Simulation summary

Task: estimate the LDA result for Al3Ag2IrHf3 (P-62m) (external pressure of 12 GPa).
Answer: average volume per atom 16.0 Å³ per atom

Task: estimate the PET-OMat-S (machine-learned potential) result for TiMnIr (Imma).
Answer: bulk elastic modulus 207 GPa

Q: What does r2SCAN give for VLuPO (Pmma)?
A: The net spin moment is 0.00 μ_B/atom.

Q: What does r2SCAN give for Co2Ag2In3Sb3 (P3m1) (external pressure of 4 GPa)?
A: The average volume per atom is 20.3 Å³ per atom.

Q: What does PET-MAD-S 1.6 (machine-learned potential) give for TaSiC2 (P3m1) (+0.8% (0001) biaxial strain)?
A: The strain energy per atom is 1.411 meV/atom and the half-trace of the in-plane stress tensor (compression negative) is 2.304 GPa.

Task: estimate the BEEF-vdW result for NbAlMg2O6 (Fm-3m).
Answer: calculated VBM–CBM gap 1.67 eV

Q: What does rVV10 give for Pb2H2Cl4 (P2_1/c)?
A: The lowest Γ-point phonon frequency excluding acoustic modes (imaginary reported as negative) is 25.23 cm-1.

Task: estimate the PBEsol result for Yb4SiSe3 (I4/mmm).
Answer: ρ_calc 8.467 g/cm3, mean nearest-neighbour (NN) spacing 2.859 Å, unit cell dimension a 5.719 Å, c lattice constant 11.48 Å and average of the 6 shortest interatomic distances from the Yb site 2.863 Å

Q: What does SCAN+rVV10 give for CuCN (P6mm) (+1.2% biaxial strain in the (11-20) plane)?
A: The average volume per atom is 14.7 Å³ per atom.

Q: What does Stillinger-Weber (force field) give for Zn5Hg3S6Se2 (P3m1) (remark: without LO-TO splitting)?
A: The highest-frequency Γ mode without LO–TO splitting is 453 cm-1.

Q: What does HSE06 give for TlSbF4 (C2) (remark: doubtful)?
A: The hole conductivity effective mass (directional harmonic mean) is 1.659 m_0.

Q: What does LDA give for CdCu2SiSSe3 (Cm)?
A: The calculated smallest valence-to-conduction band gap at the same k-point is 0.405 eV.